Q: What does finite-field PBEsol give for those unreacted Si-H bonds that were held in place (9 per cell) around the step SnH4(g) → SnH3* + H* (at two bonded surface atoms (bare Si and bare Si)) on otherwise H-covered Si(110) (1.3 nm² cell) (remark: not checked against measurements; each bond is taken as a local mode)?
A: The integrated molar absorption coefficient summed over their IR stretching bands (before the step, field normal to the surface) is 65 km/mol.